Simulation summary

We ran HSE06 ΔSCF on r²SCAN+rVV10 geometries on a surface Ga atom (bonded to 3 N, and to C of the adsorbate; 0.1 Å above the adsorbate-free surface's top heavy atom) beside intact adsorbed Pt(MeCp)Me3 on bare (10-10) face of GaN (adsorbed at a surface density of 1.01 × 10¹⁴ per cm²) (remark: its lab check passed, but had no case like this; partly dissociated, with a bond stretched by over 18%; its calibration, in a metal, may not carry over; at best metastable, as a reacted form is lower) and found that its core-level Ga 2p3/2 binding energy (from the vacuum level of the adsorbate-free surface, calibrated to one measured line) is 1121.32 eV.
We ran PBEsol ΔSCF on r²SCAN+rVV10 geometries on a Ga atom (in GaHO; bonded to O, and to 3 O of the surface) of the adsorbed product of the step O-H* + O-Ga(OH)2* → (O)2Ga(OH)* + H2O (earlier: GaMe3 binds at O-H and loses Me as CH4, then H2O replaces the grafted group's Me with OH, releasing CH4 (twice)) on surface-hydroxylated m-HfO2(-111) (2.3 OH_t and 2.3 OH_br per nm²) (adsorbed at a surface density of 0.76 × 10¹⁴ per cm²) (remark: its lab check passed, but had no case like this; its calibration, in a metal, may not carry over; the product may have lower forms) and found that its core-level Ga 2p3/2 binding energy (from the vacuum level of the adsorbate-free surface, calibrated to one measured line) is 1122.74 eV.
When a surface Ga atom (bonded to 4 O; 4.7 Å below the adsorbate-free surface's top heavy atom) beside the adsorbed product of the step O-H* + O-AlMeCl* → (O)2AlCl* + CH4 (earlier: AlMe2Cl monomer binds at O-H and loses Me as CH4) on amorphous InGaZnO4 bearing 6.9 OH groups per square nanometer (adsorbed at a surface density of 0.86 × 10¹⁴ per cm²) is calculated with r²SCAN ΔSCF on r²SCAN+rVV10 geometries (remark: its lab check passed, but had no case like this; one small patch, and a learned potential made the glass; the surface is metastable, as it has a lower form; its calibration, in a metal, may not carry over; the product may have lower forms), the core-level Ga 2p3/2 binding energy (from the vacuum level of the adsorbate-free surface, calibrated to one measured line) is 1121.51 eV.
We ran PBEsol ΔSCF on r²SCAN+rVV10 geometries on a surface Ga atom (bonded to 3 O, and to Cl of the adsorbate; 0.3 Å below the adsorbate-free surface's top heavy atom) beside reacted MoO2Cl2 (split into ClMoO2 (on Ga and O) and Cl (on Ga)) on bare β-Ga2O3(010) (coverage 0.73 per nm²) (remark: its lab check passed, but had no case like this; the surface is metastable, as it has a lower form; its calibration, in a metal, may not carry over; other products may be lower) and found that its core-level Ga 2p3/2 binding energy (from the vacuum level of the adsorbate-free surface, calibrated to one measured line) is 1123.06 eV.
We ran r²SCAN ΔSCF on r²SCAN+rVV10 geometries on a Ga atom (in C2H6Ga; bonded to 2 C, and to 2 O of the surface) of the adsorbed product of the step O-H* + GaMe3 → O-GaMe2* + CH4 on OH-terminated bixbyite In2O3(111) with a bridging OH density of 3.4 nm⁻² (adsorbed at a surface density of 0.56 × 10¹⁴ per cm²) (remark: its lab check passed, but had no case like this; its calibration, in a metal, may not carry over; the product may have lower forms) and found that its core-level Ga 2p3/2 binding energy (from the vacuum level of the adsorbate-free surface, calibrated to one measured line) is 1121.06 eV.
When a Ga atom (bonded to 3 C, and to As of the surface) of intact adsorbed GaMe3 on bare GaAs(110) (coverage 0.74 per nm²) is calculated with HSE06 ΔSCF on r²SCAN+rVV10 geometries (remark: its lab check passed, but had no case like this; its calibration, in a metal, may not carry over; at best metastable, as a reacted form is lower), the core-level Ga 2p3/2 binding energy (from the vacuum level of the adsorbate-free surface, calibrated to one measured line) is 1120.99 eV.
When a surface Ga atom (bonded to 3 As, and to C of the adsorbate; 0.7 Å below the adsorbate-free surface's top heavy atom) beside intact adsorbed CO on bare (110) face of In0.5Ga0.5As (adsorbed at a surface density of 0.69 × 10¹⁴ per cm²) is calculated with PBEsol ΔSCF on r²SCAN+rVV10 geometries (remark: its lab check passed, but had no case like this; the alloy is an ordered stand-in; its calibration, in a metal, may not carry over), the core-level Ga 2p3/2 binding energy (from the vacuum level of the adsorbate-free surface, calibrated to one measured line) is 1121.86 eV.
We ran PBEsol ΔSCF on r²SCAN+rVV10 geometries on a Ga atom (in C2H6Ga; bonded to 2 C, and to 2 O of the surface) of reacted GaMe3 (split into C2H6Ga (on O) and CH3O (with O from the slab, with no bond to the surface)) on bare (111) face of Cu2O (adsorbed at a surface density of 0.81 × 10¹⁴ per cm²) (remark: its lab check passed, but had no case like this; another termination may be more stable; the surface is metastable, as it has a lower form; includes a rearrangement of the slab; its calibration, in a metal, may not carry over; other products may be lower) and found that its core-level Ga 2p3/2 binding energy (from the vacuum level of the adsorbate-free surface, calibrated to one measured line) is 1121.86 eV.
We ran HSE06 ΔSCF on r²SCAN+rVV10 geometries on a Ga atom (bonded to 3 Cl, and to O of the surface) of intact adsorbed Ga2Cl6 on hydroxylated α-cristobalite SiO2(101) (single silanols, 4.9 OH/nm²) (adsorbed at a surface density of 0.61 × 10¹⁴ per cm²) (remark: its lab check passed, but had no case like this; partly dissociated, with a bond stretched by over 18%; its calibration, in a metal, may not carry over) and found that its core-level Ga 2p3/2 binding energy (from the vacuum level of the adsorbate-free surface, calibrated to one measured line) is 1125.24 eV.